Simulation summary

compound, system, theory, remark, core-level C 1s binding-energy shift (relative to C bonded to 3 H and C in gaseous Zr(NEtMe)4) [eV], initial-state part of the C 1s shift (relative to C bonded to 3 H and C in gaseous Zr(NEtMe)4) [eV], final-state (screening) part of the C 1s shift (relative to C bonded to 3 H and C in gaseous Zr(NEtMe)4) [eV]
α-cristobalite SiO2(101) surface with 4.9 single silanol groups per nm², "C atom (in a molecule with no bond to the surface; bonded to 3 H and C; C-C 1.51 Å; one of 3 alike) of intact adsorbed Zr(NEtMe)4, 0.61 nm⁻² coverage", r2SCAN ΔSCF on r2SCAN+rVV10 geometries, "not checked against measurements; at best metastable, as a reacted form is lower", -0.18, 0.57, -0.75